ThRu (Cmcm): theory against experiment

### Formation energy
| source | value | notes |
|---|---|---|
| experiment | -121.8 kJ/mol, or -0.6312 eV/atom | formation enthalpy, orthorhombic, 298 K |
| r2SCAN+rVV10 | -0.522 eV/atom | calculated |
| DFT (PBE) | -0.509 eV/atom | calculated |
| DFT (r2SCAN) | -0.542 eV/atom | calculated |
| the RPA on formation and cohesion (on r2SCAN's orbitals) | -0.35 eV/atom | calculated |
| rev-vdW-DF2 | -0.51 eV/atom | calculated |